Simulation summary

With rev-vdW-DF2, we obtain for an ordered monolayer of the alcohol C18H38O (R-OH → RO* + ½ H2, R = octadecyl) on uncoated RuAl(110) substrate (molecular coverage 5.32 nm⁻², 2 per periodic cell) (remark: this kind of calculation missed its lab check; r2SCAN+rVV10's magnetism here may be an artefact; such tilts were far too large) a mean θ_tilt (tail axis to surface normal) of 27.5 degrees. Calculations on interstitial N next to interstitial N in wurtzite GaN (P63mc) (charge +1, C1 symmetry, local vibrational mode: the 7th highest of 7, in a phonon gap) with r2SCAN yield a kinetic energy distribution (KED) fraction for one gallium atom 1.88 Å from the defect's nitrogen of 0.04. Calculations on a missing As atom adjacent to a Zn atom occupying a Ga lattice site in CuAu-type InGaAs₂ (ordered alloy, lowest-energy configuration for each charge state) with HSE06 (remark: not checked against measurements) yield a thermodynamic transition level ε(+2/0) relative to the valence band maximum at a hydrostatic volumetric strain of +1.5% of 0.169 eV, a (+2/0) charge transition level above the VBM at +2% biaxial strain in the (001) plane of 0.281 eV and a Fermi level above E_V at which the stable charge state changes between +2 and 0, for the lowest-energy defect orientation at +1% strain under uniaxial stress along [100], indexed on the tetragonal cell of 0.073 eV. With r2SCAN+rVV10//rev-vdW-DF2, we obtain for the loss of one H atom from adsorbed CHC to the Rh(100) surface, leaving C2* and H* (remark: the same calculation in rev-vdW-DF2 missed its lab check) a forward barrier E_a,fwd, referenced to the adsorbed reactant of 1.49 eV. With harmonic transition-state theory on rev-vdW-DF2, we obtain for the surface reaction HCOOH(ads) → HCOO(ads) + H(ads) on Ir(211) precovered with 1.6 ethylcyclopentadienyl groups per nm² (1.82 nm² surface supercell) (remark: this method missed its lab check on clean surfaces' barriers; any barrier to entering the layer is left out) a log10 of the reactive sticking coefficient at 300 °C, neglecting site blocking by the layer of 0.0. Calculations on a C atom (bonded to 3 F and C; one of 2 alike) of intact adsorbed hexafluoroacetylacetone (enol) on amorphous HfO₂ surface with F at an areal density of 6.7 atoms/nm² (areal coverage of 0.84 per square nanometer) with HSE06 ΔSCF on r2SCAN+rVV10 geometries (remark: not checked against measurements; one small patch, and a learned potential made the glass; the surface is metastable, as it has a lower form; a bond of the surface opens) yield a C 1s core-level shift relative to C bonded to 3 F and C in gas-phase Hhfac, averaged over 2 such atoms of -1.39 eV. Calculations on polar orthorhombic (Pca21) ZrO₂ with Sr on 3.12% of the cation sites and Nb on 6.25% of the cation sites (relaxed lattice parameters and positions (zero stress), one Zr₂₉Nb₂SrO₆₄ SQS, no configurational averaging) with HSE06 (remark: not checked against measurements) yield a B_H of 191 GPa and an isotropic aggregate shear modulus, (G_V + G_R)/2 of 102 GPa. With r2SCAN, we obtain for a Si atom occupying a Ga lattice site adjacent to a Mg atom occupying a Ga lattice site in zinc-blende gallium monoarsenide (charge 0, Cs symmetry, local vibrational mode: the 6th highest of 6, mainly a stretch of As-Mg) a harm. freq. of 321 cm-1 and a harmonic frequency with ²⁶Mg replacing ²⁴Mg at the defect's Mg site of 312 cm-1. With BEEF-vdW on rev-vdW-DF2 geometries, we obtain for an ordered monolayer of the phosphonic acid C12H27O3P (R-PO(OH)2 → RPO3H* + ½ H2, R = dodecyl) on pristine (111) facet of Ag (molecular coverage 3.97 nm⁻², 2 per periodic cell) (remark: not checked against measurements) an energy change per molecule on reaction of the gas with the uncoated surface (negative if energy is released) of -1.53 eV. With r2SCAN-D4//ωB97X-D3(BJ), we obtain for the gas-phase dissociation Co(CO)2(NO)(NMe3) → Co(CO)2(NMe3) + NO (remark: not checked against measurements) a bond dissociation energy at 0 K of 2.60 eV. Calculations on the reaction Si-O + H2 → Si-H + H-O of one molecule with one Si-O bond in borosilicate glass (BSG) with 4 B atoms per 15 Si atoms (Si₃₀B₈O₇₂ cell) (lowest value found among bonds of this type) with r2SCAN on r2SCAN+rVV10 geometries (remark: barely checked against measurements; the glass is a bond-switching model; probably about 0.2 eV too low, to judge by coupled cluster on molecules) yield an E_TS (vs. free gas + empty glass) of 2.20 eV. Calculations on grain boundary diffusion of W in bcc Mo along the Σ3(112)[11̄0] symmetric tilt boundary with r2SCAN (remark: this method missed its lab check) yield a migration barrier of the W_Mo–V_Mo complex in the [11̄0] direction of 1.61 eV and a migration barrier of the W_Mo–V_Mo complex in the [111̄] direction of 1.33 eV. With PBEsol, we obtain for the Br adatom on the (0001) surface of hexagonal elemental ruthenium (P6₃/mmc) (close-packed type A step with a fourfold microfacet, unreconstructed (011̄9) vicinal slab, step types alternating between A and B, terraces of mean width 10.5 Å, 8.1 Å of step length per Br atom, step-bound Br in the fcc position forming bonds to Ru atoms, 1 in the step edge and 2 in the terrace) (remark: not checked against measurements; on a coarse k-mesh; may be a saddle) an energy relative to the most stable step site of 0.20 eV. Calculations on Sn on Te's site in Bi3SbTe6 (R-3m) (an ordered alloy, on the 6c site with 3 Bi neighbours at a mean 3.07 Å, with the pure elements as reservoirs) with rev-vdW-DF2 with HSE06 band edges (remark: not checked against measurements) yield an E_form (E_F at midgap) of 1.10 eV and a q minimizing the formation energy E_f(q) at E_F = E_g/2 above the VBM of -2 e. Calculations on CH₂CHCH₂* → CH₂CHCH* + H* on the Ni-terminated (100) surface of δ-Ni₂Si (b < a < c setting) with 5.7 SiCl/nm² preadsorbed (1.05 nm² surface supercell) with rev-vdW-DF2 (remark: the layer rearranges into a higher form than its reference, and a lower one may exist) yield a breaking C-H bond distance at the TS of 1.87 Å, an abs(ν_imag) at the TS, rigid slab of 657 cm-1, a net QTAIM charge on the adsorbate in the transition state of -0.24 e and a zero-point energy correction to the forward activation energy of -0.15 eV. With HSE06 on r2SCAN geometries, we obtain for a Zn atom (bonded to 3 O at 1.87 to 1.89 Å) in amorphous Ga-Zn oxide (Ga:Zn = 1:5) (defect-free, quenched sample 4) (remark: such values missed their lab check; a learned potential made the glass) a ⁶⁷Zn quadrupolar coupling constant C_Q of 59.1 MHz. With PBEsol on r2SCAN geometries, we obtain for the recoil ejection of Cl from the surface of hydroxylated α-Al2O3(0001), with 15.3 bridging OH per nm², then modified (OH replaced by Cl: 0.7 per nm²) (kick along the outward normal to the Cl atom, which has 1 Cl-Al bond to the surface and is outermost, 1.37 nm² cell at 0 K) (remark: not checked against measurements) a neutral Cl removal energy at frozen geometry of 5.43 eV. With r2SCAN + harmonic transition-state theory, we obtain for F migration by the interstitial mechanism in WC (P-6m2) (on the way F takes a site of C and pushes that atom out, in the fastest direction, along [001]) (remark: not checked against measurements; a lower path may have been missed; most of the impurity would be trapped at vacancies, so a measured diffusivity would be lower) a log₁₀[D(100 °C)/(m² s⁻¹)] of -54.4, a log₁₀[D(400 °C)/(m² s⁻¹)] of -32.6, a log₁₀[D(800 °C)/(m² s⁻¹)] of -22.4, a diffusion activation energy Q (from the slope of the Arrhenius plot at 400 °C) of 3.63 eV and a common logarithm of the diffusion frequency factor D₀ in m²/s at 400 °C of -5.4. With r2SCAN+rVV10, we obtain for wurtzite Zn0.67Mg0.33O with In on 4.17% of the cation sites and compensating vacancies on 2.08% of the cation sites (stress-free, one quasi-random Zn29Mg16In2O48 cell) a volume per cation site of 23.61 Å^3, a unit-cell c/a ratio of 1.556 and an average internal structural parameter u of 0.3944. Calculations on an O atom (bonded to 1 In, 1 Ga and 1 Zn at 1.83 to 2.15 Å) (the higher in coupling of 2 such) in amorphous In-Ga-Zn-O (In:Ga:Zn = 3:2:1) (pristine, quenched model 7) with r2SCAN (remark: such values missed their lab check; a learned potential made the glass) yield a C_Q (e²qQ/h) of ¹⁷O of 5.89 MHz and an EFG asymmetry parameter η of 0.40. With ωB97X-D3(BJ), we obtain for the transition state for formation of WO₂(SiHCl₂)Cl and HCl from WO₂Cl₂ and SiH₂Cl₂ by homogeneous vapor-phase silylation (singlet PES) an imaginary frequency magnitude of 530 cm-1, a W–H bond length (additional bond between the reactants) of 2.06 Å, a bond order (Mayer) of the additional W···H bonding interaction between the reactants of 0.16 and a Hirshfeld partial charge summed over the first reactant's atoms of -0.08 e. With r2SCAN on r2SCAN+rVV10 geometries, we obtain for a surface Ta atom (bonded to 6 O; 3.8 Å below the adsorbate-free surface's top heavy atom) beside intact adsorbed pyridine on non-crystalline Ta₂O₅ carrying 4.7 OH per nm² of surface (areal coverage of 0.79 per square nanometer) (remark: one small patch, and a learned potential made the glass; the surface is metastable, as it has a lower form) a ground-state QTAIM charge of Ta of 2.92 e and a q_Bader(Ta) with the core hole (hole charge included) of 2.81 e. Calculations on the gas-phase ligand exchange YCl3 + AlI3 → YCl2I + AlClI2 with ωB97M-V//ωB97X-D3(BJ) (remark: not checked against measurements) yield a Δ_rH(298 K) of -2.7 kJ/mol, a reaction free energy ΔG at 100 °C and 1 bar of -9.6 kJ/mol, a reaction free energy ΔG at 200 °C and 1 bar of -11.6 kJ/mol, a reaction free energy ΔG at 300 °C and 1 bar of -13.6 kJ/mol and a reaction free energy ΔG at 400 °C and 1 bar of -15.6 kJ/mol. Calculations on a Ta atom occupying a Cd lattice site in cubic cadmium(II) telluride (total magnetic moment 1 μB for q = +2 and 2 μB for q = +1) with DD-r2SCAN + one-dimensional multiphonon theory with HSE06 coupling (remark: other routes probably dominate; such values missed their lab check badly, and real capture can be far faster) yield a hole capture cross section by direct multiphonon emission at 300 K for the defect in charge state +1 of 8.8e-23 cm².